| compound | space group | case | functional | result |
|---|---|---|---|---|
| tetragonal TaCo3 | #139 | - | PBEsol+DMFT | largest persistent d-electron local moment in the paramagnet 0.449 Bohr magnetons; largest instantaneous d-shell magnetic moment 1.492 Bohr magnetons; quasiparticle mass enhancement 1.688 |
| rhombohedral Y8BiTe4Se3 | #166 | - | BEEF-vdW | N(E) within ~0.4 eV of EF 0.488 states/eV per atom |
| rhombohedral La2PbSnO6 | #146 | Va_Sn^0, 40-site supercell, all Δμ = 0 relative to the elemental phases | r²SCAN | energy of formation 5.52 eV |
| PtPd2Ge4 | R-3m | (11-20) surface, 7.9 Å film | SevenNet-l3i5 (machine-learned potential) | surface energy γ 0.65 J/m2 |